DFT results

crystal, space group, system, functional, result
tetragonal CdTaN2, I4_1/amd, -, HSE, enthalpy of formation -0.09 eV/atom
trigonal Ca2Au3, P-3m1, -, GGA-PBEsol, B0 53 GPa
CuSn2GaO4, C2/m, +3% uniaxial strain along [001], GGA-PBEsol, calculated smallest direct gap 1.209 eV
tetragonal La2PtZnN, P4/mmm, -, PET-OMat-S (machine-learned potential), lowest optical-branch frequency at the BZ center (negative for an imaginary mode) -29.76 cm^-1